Simulation summary

H1 Li2 N1 (space group P21/m, No. 11) by r2SCAN -> ΔHf -0.56 eV atom⁻¹ [observed: H1 Li2 N1 (cubic): formation enthalpy -221 kJ/mol, or -0.573 eV/atom (298 K)]
H6 Li1 Tc1 Y2 (space group Fm-3m, No. 225) by r2SCAN -> ΔHf -0.47 eV atom⁻¹
post-perovskite MgGeO3 by r2SCAN -> ΔHf -2.21 eV atom⁻¹ [observed: MgGeO3 (phase not stated): formation enthalpy -1208.3 kJ/mol (298 K)]
F2 O3 Sn2 (space group C2/m, No. 12) by r2SCAN -> ΔHf -2.03 eV atom⁻¹
Ga1 Pd4 Si3 (space group R3, No. 146) by r2SCAN+rVV10 -> ΔHf -0.42 eV atom⁻¹
Mn1 Mo3 (space group Pm-3n, No. 223) by r2SCAN -> ΔHf 0.06 eV atom⁻¹
Al2 Ir1 Mg1 (space group P42/mnm, No. 136) by PBE -> ΔHf -0.57 eV atom⁻¹
P8 Th7 (space group Fm-3m, No. 225) by r2SCAN -> ΔHf -1.58 eV atom⁻¹
Ba4 O10 Ti3 (space group Fmm2, No. 42) by r2SCAN -> ΔHf -3.35 eV atom⁻¹
Al1 Cu1 S1 Se1 (space group I212121, No. 24) by r2SCAN -> ΔHf -0.85 eV atom⁻¹
L10 PtCd by r2SCAN -> ΔHf -0.40 eV atom⁻¹
Ga5 Ni1 Sc1 (space group P4/mmm, No. 123) by r2SCAN -> ΔHf -0.47 eV atom⁻¹
SrGa2Br5F (space group P212121) by r2SCAN -> ΔHf -1.66 eV atom⁻¹
rock-salt CdTe by r2SCAN+rVV10 -> ΔHf -0.40 eV atom⁻¹ [observed: CdTe (F-43m): formation enthalpy -102.6 kJ/mol (298 K)]
Ba1 Hf1 O8 V2 (space group I-4, No. 82) by r2SCAN -> ΔHf -2.93 eV atom⁻¹
K2 O3 Sn2 (space group I213, No. 199) by r2SCAN -> ΔHf -1.59 eV atom⁻¹
Sr2Sb2O2Se3 (space group C2/m) by r2SCAN+rVV10 -> ΔHf -1.71 eV atom⁻¹
Ba1 H2 I2 Se1 (space group Pnma, No. 62) by r2SCAN -> ΔHf -1.05 eV atom⁻¹
K1 Na2 P1 S4 (space group Pmn21, No. 31) by r2SCAN+rVV10 -> ΔHf -1.07 eV atom⁻¹
BaPt2 (space group Fd-3m) by r2SCAN -> ΔHf -0.86 eV atom⁻¹
half-Heusler LiZnAs (space group F-43m, No. 216) by HSE06 -> ΔHf -0.62 eV atom⁻¹
Pt3CdGa2 (space group R3m) by r2SCAN -> ΔHf -0.42 eV atom⁻¹
As2 Tc1 Zr6 (space group P-62m, No. 189) by PBEsol -> ΔHf -0.73 eV atom⁻¹
Ba1 Nb1 O6 Ta1 (space group P3, No. 143) by r2SCAN -> ΔHf -3.19 eV atom⁻¹